Computed values

crystal, system, method, remark, result
Co(CO)3(NO)(a) → Co(CO)3(a) + NO(a) on Si-terminated CoSi2(111) with 5.4 adsorbed CH3 per nm², 1.12 nm² cell, rev-vdW-DF2, the surface itself rearranges, "d_TS(Co-N), breaking bond 2.66 Å; modulus of the imaginary harmonic frequency of the transition structure on a rigid slab 46 cm^-1; net adsorbate charge at the transition state from Bader analysis -1.85 e; zero-point energy correction to the forward activation energy -0.02 eV"
Zr grain-boundary diffusion in the Σ = 11 (113)[1-10] symmetric tilt GB of FCC Rh, -, RPBE, the same calculation in r2SCAN missed its lab check, Zr_Rh–V_Rh pair migration barrier along [1-10] 1.47 eV; Zr_Rh–V_Rh pair migration barrier along [33-2] 2.17 eV
reactant complex of the gas-phase abstraction MoO2(acac)2 + OH → MoO2(CH3C(O)CHC(CH2)O)(acac) + H2O, doublet; acac: acetylacetonate, PBE0-D3(BJ)//ωB97X-D3(BJ), not checked against measurements, ΔH(298 K) relative to separated reactants -40.3 kJ/mol
aqueous reaction H3PO4 + Al(OH)2(NHAlCl2(H2O))(H2O) → P(O)(OH)2(OAlCl2(H2O)) + Al(OH)2(NH2)(H2O), "undissociated molecules at 1 mol/L in pure water, no explicit solvent", r2SCAN-D4/SMD//B3LYP-D4, checked against only a few measurements, Gibbs free energy change for the reaction at 25 °C -57.5 kJ/mol